First-principles data

According to GW (G0W0@PBEsol), ReO3-type WO3 has a theoretical E_gap of 1.15 eV. Experiment gives WO3 (P21/c) a band gap of 2.7 eV (n-type).